Simulation summary

CsKCd2Cl4Br2 (I4/mmm) was studied in GGA-PBEsol (remark: doubtful: the cell and its end members may not have kept one structure), where its excess enthalpy over a mechanical mixture of P4/mmm CsCdCl₂Br and P4/mmm KCdCl₂Br equals 0.745 meV atom⁻¹.